{"formula": "pentatitanium trisilicide", "sg": "#193", "case": "Y diffusion via vacancies, on Ti's site, paired with a vacancy of Ti", "xc": "r²SCAN", "magnetic moment of Y at the transition state [μB]": 0.01, "relaxation volume at the saddle point [Å³]": 14.3, "nearest yttrium-silicon distance at the transition state [Å]": 2.70, "nearest yttrium-titanium distance at the transition state [Å]": 3.10}